Simulation summary

crystal  symmetry  system  theory  remark  formation energy per atom [eV per atom]  lab value
Co2RuPdSi8  Pmm2  -  MACE-MPA-0 (machine-learned potential)  -  -0.37  -
Pt2LaZn  P4/mmm  -  LDA  doubtful: it includes the strain energy of another functional's geometry  -0.67  -
TaWMo2  Cmm2  -  PBEsol  -  -0.07  -
Ru5Ir3Ag2  Cmmm  -  PET-OMat-S (machine-learned potential)  -  0.40  -
Sn4S5Te3  Cm  -  PBE+D3(BJ)  -  -0.33  -
Cs2Ca2Cl3Br3  Pmm2  -  r2SCAN  -  -2.49  -
CsCNS  Pnma  -  RPBE  doubtful: it includes the strain energy of another functional's geometry  -0.44  formation enthalpy = -0.542 eV/atom (298 K, thiocyanate)
KLiNb2S6  R32  -  TPSS  doubtful: it includes the strain energy of another functional's geometry  -0.87  -
NbMoN2  R-3m  -  PBE  doubtful: it includes the strain energy of another functional's geometry  -0.69  -
CsGaOSe  Pmm2  -  PW91  doubtful: it includes the strain energy of another functional's geometry  -1.08  -
Hf2TaC3  C2/m  C2/m-ordered, unlike-pair fraction 50%  LDA  doubtful: it includes the strain energy of another functional's geometry  -1.00  -
Rb5Au3  P3m1  -  PBE  -  -0.13  -
SbVP2Cl2  P-6m2  -  PBE  doubtful: it includes the strain energy of another functional's geometry  -0.31  -
SnGe2Se3  I4/mmm  -  PBE  -  -0.27  -
SnSiC2  P3m1  -  PET-OMat-S (machine-learned potential)  -  0.93  -
YTaS4  C2/c  -  SevenNet-l3i5 (machine-learned potential)  -  -1.34  -
HfZr3S8  P-4m2  -  WC  doubtful: it includes the strain energy of another functional's geometry  -1.41  -
Cr2WTa3C6  P3  -  r2SCAN  doubtful: it includes the strain energy of another functional's geometry  0.04  -
InVO2  Fd-3m  -  PBE+U  -  -1.57  -
In4N3As  Pmm2  -  r2SCAN  -  -0.05  -
TiSi3C4  P3m1  -  PBEsol  -  -0.17  -
Dy6MnSi2S14  P3  -  PBE  -  -1.89  -
Ru2Fe2Al3C2  P4/mmm  -  PBE  -  -0.06  -
BaSrHfTiO6  F-43m  -  PBEsol  -  -3.35  -
TaSbSe5  Pm  -  PBE  -  -0.28  -
Zr2CO  P6_3/mmc  -  PBEsol  -  -1.87  -
Ga3AlP2Sb2  Pmm2  -  PET-OMAD-S (machine-learned potential)  -  -0.22  -
PtSn2  P31m  -  SevenNet-l3i5 (machine-learned potential)  -  -0.36  -
LaRuSi3  I4mm  -  PBE  -  -0.71  -
GaSc4InN6  C2/m  -  PBEsol  -  -1.35  -
Ti2NbN3  Pmmn  -  TPSS  doubtful: it includes the strain energy of another functional's geometry  -1.51  -
CsAu2Cl3  Cmcm  -  rev-vdW-DF2  doubtful: it relaxed to a cell whose proportions differ from the given one's by over 8%  -0.78  -